Simulation summary

potassium lutetium sulfide [R-3m, no. 166] by PET-MAD-S 1.6+D3(BJ) (machine-learned potential) => shear modulus (Hill average) 34.23 GPa, Young's modulus (Hill average) 84.00 GPa, elastic constant C11 106.6 GPa, elastic constant C12 25.67 GPa, elastic constant C13 28.52 GPa, elastic constant C33 84.62 GPa
MgHgZn2O4 [Cm, no. 8] by MACE-MPA-0 (machine-learned potential) => shear modulus (Hill average) 29.56 GPa, Young's modulus (Hill average) 80.61 GPa, Poisson's ratio (Hill average) 0.363, longitudinal speed of sound in a polycrystal 4.652 km/s, transverse speed of sound in a polycrystal 2.154 km/s, elastic Debye temperature 302.1 K